DD-RSH-CAM run on Ge4Se3S (P-1), Pt on Ge's site, an ordered alloy, on the 2i site with 1 S + 2 Se neighbours at a mean 2.53 Å finished: lowest stable charge state q = -2 e
HSE06 run on YAG (YAG), substitutional chromium impurity at the yttrium site (remark: this method missed its lab check) finished: lowest stable charge state q = -1 e